DFT results

Conduction-band electrons in Cs2LiScCl6 (space group R-3m) was studied in HSE06 + spin-orbit coupling (remark: The electrons are so heavy that they may hop rather than move in bands, which the calculation assumes), where its Seebeck coefficient α for a doping density of 1e+18/cm³ at 900 K equals -810 uV/K, its Seebeck coefficient α for a doping density of 1e+19/cm³ at 900 K equals -612 uV/K, its Seebeck coefficient α for a doping density of 1e+20/cm³ at 900 K equals -413 uV/K and its Seebeck coefficient α for a doping density of 1e+21/cm³ at 900 K equals -212 uV/K.
Holes in Ca3SnH2 (space group Cmcm) was studied in HSE06 + spin-orbit coupling, where its Seebeck coefficient α for a doping density of 1e+18/cm³ at 900 K equals -150 uV/K, its Seebeck coefficient α for a doping density of 1e+19/cm³ at 900 K equals 260 uV/K, its Seebeck coefficient α for a doping density of 1e+20/cm³ at 900 K equals 290 uV/K and its Seebeck coefficient α for a doping density of 1e+21/cm³ at 900 K equals 148 uV/K.
Hole carriers in scandium(III) chloride (space group R-3) was studied in r2SCAN + spin-orbit coupling, where its Seebeck coefficient α for a doping density of 1e+18/cm³ at 900 K equals 791 uV/K, its Seebeck coefficient α for a doping density of 1e+19/cm³ at 900 K equals 593 uV/K, its Seebeck coefficient α for a doping density of 1e+20/cm³ at 900 K equals 396 uV/K and its Seebeck coefficient α for a doping density of 1e+21/cm³ at 900 K equals 209 uV/K.
Within r2SCAN + spin-orbit coupling, hole carriers in LuTa3O9 (space group P2_1/m) is found to have a Seebeck coefficient α for a doping density of 1e+18/cm³ at 900 K of 846 uV/K, a Seebeck coefficient α for a doping density of 1e+19/cm³ at 900 K of 648 uV/K, a Seebeck coefficient α for a doping density of 1e+20/cm³ at 900 K of 449 uV/K and a Seebeck coefficient α for a doping density of 1e+21/cm³ at 900 K of 251 uV/K.
Within r2SCAN + spin-orbit coupling, conduction-band electrons in Ba2Zn7F18 (space group P-1) is found to have a Seebeck coefficient α for a doping density of 1e+18/cm³ at 900 K of -547 uV/K, a Seebeck coefficient α for a doping density of 1e+19/cm³ at 900 K of -350 uV/K and a Seebeck coefficient α for a doping density of 1e+20/cm³ at 900 K of -166 uV/K.
Within HSE06 + spin-orbit coupling, holes in Sr6Se5 (space group C2/m) is found to have a Seebeck coefficient α for a doping density of 1e+18/cm³ at 900 K of -351 uV/K, a Seebeck coefficient α for a doping density of 1e+19/cm³ at 900 K of -143 uV/K, a Seebeck coefficient α for a doping density of 1e+20/cm³ at 900 K of 348 uV/K and a Seebeck coefficient α for a doping density of 1e+21/cm³ at 900 K of 172 uV/K.
Holes in BaSrMgBi2 (space group Cmc21) was studied in r2SCAN + spin-orbit coupling (remark: The undoped crystal's own electrons and holes change the coefficient by 10 μV/K or more up to 10¹⁹ per cm³ at 600 K and up to 10¹⁹ at 900 K, and the second set's often at heavier doping and lower temperature too. Those values, of which some even have their sign reversed, hang on the gap, and on giving electrons and holes the same relaxation time. r2SCAN usually makes a gap too narrow. HSE06 gives these bands a gap of 0.32 eV), where its Seebeck coefficient α for a doping density of 1e+18/cm³ at 900 K equals -8 uV/K, its Seebeck coefficient α for a doping density of 1e+19/cm³ at 900 K equals 161 uV/K and its Seebeck coefficient α for a doping density of 1e+20/cm³ at 900 K equals 168 uV/K.
Conduction-band electrons in M-neodymium orthoniobate was studied in HSE, where its Seebeck coefficient α for a doping density of 1e+18/cm³ at 900 K equals -771 uV/K, its Seebeck coefficient α for a doping density of 1e+19/cm³ at 900 K equals -573 uV/K, its Seebeck coefficient α for a doping density of 1e+20/cm³ at 900 K equals -376 uV/K and its Seebeck coefficient α for a doping density of 1e+21/cm³ at 900 K equals -190 uV/K.
Conduction-band electrons in LaIr4B4 (space group P4_2/n) was studied in r2SCAN + spin-orbit coupling (remark: The undoped crystal's own electrons and holes change the coefficient by 10 μV/K or more up to 10²¹ per cm³ at 300 K, up to 10²¹ at 600 K and up to 10²¹ at 900 K, and the second set's often at heavier doping and lower temperature too. Those values, of which some even have their sign reversed, hang on the overlap, and on giving electrons and holes the same relaxation time. r2SCAN can close a real gap. HSE06 gives these bands no gap), where its Seebeck coefficient α for a doping density of 1e+18/cm³ at 900 K equals 13 uV/K, its Seebeck coefficient α for a doping density of 1e+19/cm³ at 900 K equals 13 uV/K, its Seebeck coefficient α for a doping density of 1e+20/cm³ at 900 K equals 13 uV/K and its Seebeck coefficient α for a doping density of 1e+21/cm³ at 900 K equals 12 uV/K.
Electrons in CuMgVO4 (space group Cmcm) was studied in HSE06 + spin-orbit coupling (remark: The electrons are so heavy that they may hop rather than move in bands, which the calculation assumes), where its Seebeck coefficient α for a doping density of 1e+18/cm³ at 900 K equals -846 uV/K, its Seebeck coefficient α for a doping density of 1e+19/cm³ at 900 K equals -647 uV/K, its Seebeck coefficient α for a doping density of 1e+20/cm³ at 900 K equals -449 uV/K and its Seebeck coefficient α for a doping density of 1e+21/cm³ at 900 K equals -251 uV/K.
Within HSE06 + spin-orbit coupling, conduction-band electrons in C6H6BrCdNO3 (space group P-1) is found to have a Seebeck coefficient α for a doping density of 1e+18/cm³ at 900 K of -734 uV/K, a Seebeck coefficient α for a doping density of 1e+19/cm³ at 900 K of -535 uV/K, a Seebeck coefficient α for a doping density of 1e+20/cm³ at 900 K of -336 uV/K and a Seebeck coefficient α for a doping density of 1e+21/cm³ at 900 K of -131 uV/K.
Within HSE06 + spin-orbit coupling, conduction-band electrons in BaPtGe (space group P2_13) is found to have a Seebeck coefficient α for a doping density of 1e+18/cm³ at 900 K of 17 uV/K, a Seebeck coefficient α for a doping density of 1e+19/cm³ at 900 K of 17 uV/K, a Seebeck coefficient α for a doping density of 1e+20/cm³ at 900 K of 16 uV/K and a Seebeck coefficient α for a doping density of 1e+21/cm³ at 900 K of 11 uV/K.
Within HSE06 + spin-orbit coupling, conduction-band electrons in La2CuAlS5 (space group Cmc2_1) is found to have a Seebeck coefficient α for a doping density of 1e+18/cm³ at 900 K of -595 uV/K, a Seebeck coefficient α for a doping density of 1e+19/cm³ at 900 K of -398 uV/K, a Seebeck coefficient α for a doping density of 1e+20/cm³ at 900 K of -206 uV/K and a Seebeck coefficient α for a doping density of 1e+21/cm³ at 900 K of -58 uV/K.
Conduction-band electrons in SrCa8Sb6 (space group R-3) was studied in HSE06 + spin-orbit coupling, where its Seebeck coefficient α for a doping density of 1e+18/cm³ at 900 K equals -689 uV/K, its Seebeck coefficient α for a doping density of 1e+19/cm³ at 900 K equals -492 uV/K, its Seebeck coefficient α for a doping density of 1e+20/cm³ at 900 K equals -296 uV/K and its Seebeck coefficient α for a doping density of 1e+21/cm³ at 900 K equals -118 uV/K.
Hole carriers in CuAlTeS (space group I2_12_12_1) was studied in HSE06 + spin-orbit coupling, where its Seebeck coefficient α for a doping density of 1e+18/cm³ at 900 K equals 752 uV/K, its Seebeck coefficient α for a doping density of 1e+19/cm³ at 900 K equals 554 uV/K, its Seebeck coefficient α for a doping density of 1e+20/cm³ at 900 K equals 362 uV/K and its Seebeck coefficient α for a doping density of 1e+21/cm³ at 900 K equals 182 uV/K.
Conduction-band electrons in cubic strontium disilicide was studied in r2SCAN + spin-orbit coupling (remark: The undoped crystal's own electrons and holes change the coefficient by 10 μV/K or more up to 10²⁰ per cm³ at 300 K, up to 10²¹ at 600 K and up to 10²¹ at 900 K, and the second set's often at heavier doping and lower temperature too. Those values, of which some even have their sign reversed, hang on the overlap, and on giving electrons and holes the same relaxation time. r2SCAN can close a real gap. HSE06 gives these bands a gap of 0.05 eV), where its Seebeck coefficient α for a doping density of 1e+18/cm³ at 900 K equals 62 uV/K, its Seebeck coefficient α for a doping density of 1e+19/cm³ at 900 K equals 61 uV/K, its Seebeck coefficient α for a doping density of 1e+20/cm³ at 900 K equals 49 uV/K and its Seebeck coefficient α for a doping density of 1e+21/cm³ at 900 K equals -54 uV/K.
Hole carriers in Si3As4 (space group P-43m) was studied in r2SCAN + spin-orbit coupling (remark: The undoped crystal's own electrons and holes change the coefficient by 10 μV/K or more up to 10¹⁸ per cm³ at 600 K and up to 10¹⁹ at 900 K, and the second set's often at heavier doping and lower temperature too. Those values hang on the gap, and on giving electrons and holes the same relaxation time. r2SCAN usually makes a gap too narrow. HSE06 gives these bands a gap of 0.92 eV), where its Seebeck coefficient α for a doping density of 1e+18/cm³ at 900 K equals 74 uV/K, its Seebeck coefficient α for a doping density of 1e+19/cm³ at 900 K equals 430 uV/K, its Seebeck coefficient α for a doping density of 1e+20/cm³ at 900 K equals 365 uV/K and its Seebeck coefficient α for a doping density of 1e+21/cm³ at 900 K equals 181 uV/K.
Within HSE06 + spin-orbit coupling, hole carriers in Ca2GaGeN (space group P2_1/m) is found to have a Seebeck coefficient α for a doping density of 1e+18/cm³ at 900 K of 177 uV/K, a Seebeck coefficient α for a doping density of 1e+19/cm³ at 900 K of 250 uV/K and a Seebeck coefficient α for a doping density of 1e+20/cm³ at 900 K of 177 uV/K.
Hole carriers in DyPdSb (space group P6_3mc) was studied in HSE, where its Seebeck coefficient α for a doping density of 1e+18/cm³ at 900 K equals 2 uV/K, its Seebeck coefficient α for a doping density of 1e+19/cm³ at 900 K equals 4 uV/K and its Seebeck coefficient α for a doping density of 1e+20/cm³ at 900 K equals 22 uV/K.
Within HSE06 + spin-orbit coupling, hole carriers in Ba2OsH6 (space group Fm-3m) is found to have a Seebeck coefficient α for a doping density of 1e+18/cm³ at 900 K of 775 uV/K, a Seebeck coefficient α for a doping density of 1e+19/cm³ at 900 K of 577 uV/K, a Seebeck coefficient α for a doping density of 1e+20/cm³ at 900 K of 379 uV/K and a Seebeck coefficient α for a doping density of 1e+21/cm³ at 900 K of 181 uV/K.
Within HSE06 + spin-orbit coupling, conduction-band electrons in AsTeSe (space group C2/m) is found to have a Seebeck coefficient α for a doping density of 1e+18/cm³ at 900 K of -9 uV/K, a Seebeck coefficient α for a doping density of 1e+19/cm³ at 900 K of -368 uV/K, a Seebeck coefficient α for a doping density of 1e+20/cm³ at 900 K of -275 uV/K and a Seebeck coefficient α for a doping density of 1e+21/cm³ at 900 K of -125 uV/K.
Within r2SCAN + spin-orbit coupling, hole carriers in dysprosium oxide telluride (space group I4/mmm) is found to have a Seebeck coefficient α for a doping density of 1e+18/cm³ at 900 K of 736 uV/K, a Seebeck coefficient α for a doping density of 1e+19/cm³ at 900 K of 541 uV/K, a Seebeck coefficient α for a doping density of 1e+20/cm³ at 900 K of 343 uV/K and a Seebeck coefficient α for a doping density of 1e+21/cm³ at 900 K of 152 uV/K.
Within r2SCAN + spin-orbit coupling, conduction-band electrons in Sr5Ta4O15 (space group P-3m1) is found to have a Seebeck coefficient α for a doping density of 1e+18/cm³ at 900 K of -713 uV/K, a Seebeck coefficient α for a doping density of 1e+19/cm³ at 900 K of -516 uV/K, a Seebeck coefficient α for a doping density of 1e+20/cm³ at 900 K of -322 uV/K and a Seebeck coefficient α for a doping density of 1e+21/cm³ at 900 K of -156 uV/K.
Within r2SCAN + spin-orbit coupling, conduction-band electrons in tin(II) oxide carbodiimide (space group Pccn) is found to have a Seebeck coefficient α for a doping density of 1e+18/cm³ at 900 K of -639 uV/K, a Seebeck coefficient α for a doping density of 1e+19/cm³ at 900 K of -442 uV/K, a Seebeck coefficient α for a doping density of 1e+20/cm³ at 900 K of -253 uV/K and a Seebeck coefficient α for a doping density of 1e+21/cm³ at 900 K of -107 uV/K.